Computed values

Formula; Case; Functional; Remark; Transition-state energy (relative to the separated reactants) [eV]; Activation barrier (from the adsorbed state) [eV]
Mo native oxide, modeled as a-MoO3 with 4.1 OH/nm²; "reaction [C4H9O3P]H* + MoO2Cl2 → [C4H9O3P]MoO2Cl* + HCl at a full inhibitor layer of butylphosphonic acid (bound by BuPO3H2 + OH* → PC4H10O3* + H2O; 3.4 per nm²), supercell area of 1.46 nm²"; HSE06-D3(BJ)//r²SCAN+rVV10; "not checked against measurements; from a constrained structure, not a true saddle; one patch of a glass that a learned potential made"; -0.33; 0.38